First-principles data

Formula; System; Method; Remark; Electronic energy of the fifth transition state relative to the separated reactants (Si-P breaks and H transfer) [kJ/mol]; Electronic energy of the exit-channel complex relative to the separated-reactant asymptote [kJ mol⁻¹]
Si-P bond hydrolysis of SiF3-PH2 (cluster model of P-doped silicon) in water; associative route in pure H₂O, 3 explicit waters in addition to the reactants; ωB97M-V/SMD//B3LYP-D4; this method missed its lab check; -70.7; -106.6